Simulation summary

DFT (r2SCAN) gives the Lu_Sc defect (14-fold site) in ZnRh4Sc3 in R-3m, #166 (1 in 12) an energy of substitution of 0.29 eV.
DFT (r2SCAN) gives the Ag_Cu defect in CuBa2HgO4 in P4/mmm, #123 (1 in 4) an energy of substitution of 1.31 eV.
DFT (LDA) predicts that Ga substituting for Si (site 6 of 7) in SiGe in P1 (1 in 14) (remark: doubtful: it includes the strain energy of another functional's geometry) has an energy of substitution of 0.26 eV.
hybrid DFT (HSE06) predicts that the Pt_Ir defect in ZnIrY in Cmcm, #63 (1 in 12) (remark: doubtful: it includes the strain energy of another functional's geometry) has an energy of substitution of -0.99 eV.
MS1 predicts that the Bi_Si defect (site 2 of 2) in ZrHf2Co6Si6 in Fmmm, #69 (1 in 18) (remark: doubtful: it includes the strain energy of another functional's geometry) has an energy of substitution of 3.89 eV.
r2SCAN+D3(BJ)-ATM predicts that the Sb_S defect (5-fold site) in AgLaBaS3 in Cmcm, #63 (1 in 18) has an energy of substitution of 3.26 eV.
hybrid DFT (HSE06) gives the Se_Bi defect (14-fold site) in Bi4Sr8OF2 in I4/mmm, #139 (1 in 8) (remark: doubtful: it includes the strain energy of another functional's geometry) an energy of substitution of -0.43 eV.
DFT (PBEsol) predicts that Ni substituting for Ge in Cu2ZnGeTe4 in I-42m (1 in 4) (remark: doubtful) has an energy of substitution of 0.43 eV.
mBEEF predicts that P substituting for S (site 4 of 4) in Pb6S4SeTe in Cm (1 in 12) (remark: doubtful: it includes the strain energy of another functional's geometry) has an energy of substitution of 2.16 eV.
mBEEF gives the Cl_B defect in GaRh5Mg2B2 in P4/mbm, #127 (1 in 8) (remark: doubtful: it includes the strain energy of another functional's geometry) an energy of substitution of 4.88 eV.
DFT (r2SCAN) predicts that Pb substituting for Tl (site 1 of 2) in ScTl2SbTe4 in P2/m (1 in 8) has an energy of substitution of 0.66 eV.
DFT (r2SCAN) predicts that the Zn_Ca defect in MgCaLi2Cl6 in R3, #146 (1 in 4) has an energy of substitution of 4.42 eV.
PBEsol+D3 gives the I_Te defect (site 2 of 6) in CsSiTe3 in Cc, #9 (1 in 24) (remark: doubtful: it includes the strain energy of another functional's geometry) an energy of substitution of -0.33 eV.
DFT (PBEsol) gives the Sn_In defect (site 2 of 2) in In3ZnSc12 in P4/mmm, #123 (1 in 6) an energy of substitution of -0.66 eV.
r2SCAN+rVV10 predicts that the Pt_Co defect in Al5Co2Hf in I4/mmm, #139 (1 in 8) (remark: doubtful: it includes the strain energy of another functional's geometry) has an energy of substitution of -1.02 eV.
r2SCAN+rVV10 gives the C_B defect in Co3FeYB in P6/mmm, #191 (1 in 6) (remark: doubtful: it includes the strain energy of another functional's geometry) an energy of substitution of 0.89 eV.
DFT (r2SCAN) predicts that the Cl_S defect (site 5 of 6) in Zn7S6Te in P1, #1 (1 in 12) has an energy of substitution of 1.92 eV.
DFT (r2SCAN) gives the Mo_Nb defect (site 5 of 5) in ordered NbAs0.5P0.5 in C2, #5 (1 in 16) an energy of substitution of 1.08 eV.
PET-OMat-S (machine-learned potential) gives the Hf_Zr defect in Al5CuZr2 in Pbam, #55 (1 in 8) an energy of substitution of 0.36 eV.
hybrid DFT (HSE06) predicts that the Au_Zn defect in Zn2SbNi3O8 in R-3m, #166 (1 in 4) (remark: not the ground state; doubtful: it includes the strain energy of another functional's geometry) has an energy of substitution of 5.37 eV.
r2SCAN+SOC predicts that the Al_Zn defect in Ga2Zn2MgBa in P-3m1, #164 (1 in 18) has an energy of substitution of 0.12 eV.
DFT (PBEsol) gives the Zr_Ti defect (site 1 of 2) in Ti3Ba4O10 in Fmm2, #42 (1 in 6) an energy of substitution of -0.67 eV.
hybrid DFT (HSE06) gives the Na_Zr defect (site 1 of 3) in Sn2Zr3HfN2 in P3m1, #156 (1 in 12) (remark: doubtful) an energy of substitution of 1.79 eV.
DFT (r2SCAN) gives Te substituting for Si in FeSi-type RuSi in P213 (1 in 16) an energy of substitution of 3.34 eV.
DFT (r2SCAN) gives the In_Hg defect in spinel Cr2HgO4 (1 in 4) (remark: doubtful) an energy of substitution of -1.76 eV.
PET-MAD-S 1.6 (machine-learned potential) predicts that the Sn_Ge defect (4-fold site) in PtCa2Ge2 in C2/m, #12 (1 in 12) has an energy of substitution of 0.04 eV.
r2SCAN+SOC predicts that the S_P defect in IrFeCaP2 in I-4m2, #119 (1 in 10) (remark: doubtful: the cells may differ in a second way, such as a distortion that only some of them made, so their differences needn't come from the stated change) has an energy of substitution of 0.68 eV.
hybrid DFT (HSE06) gives the Zr_Sc defect in InRu3Sc4 in P4/mmm, #123 (1 in 16) an energy of substitution of -0.14 eV.
DFT (r2SCAN) gives the Ta_Ti defect in Fe3Ti2Sc in P4/mmm, #123 (1 in 8) an energy of substitution of -0.16 eV.
PET-OMat-S (machine-learned potential) predicts that the Hf_Sc defect in Zn4ScCa in F-43m, #216 (1 in 4) has an energy of substitution of 0.80 eV.
DFT (PBEsol) predicts that the As_P defect in Pd4LaP2 in P42/mnm, #136 (1 in 8) has an energy of substitution of 0.37 eV.
MS0 predicts that the Bi_Sb defect (site 6 of 6) in Sb6Se2Te7 in P1, #1 (1 in 12) (remark: doubtful: it includes the strain energy of another functional's geometry) has an energy of substitution of -0.20 eV.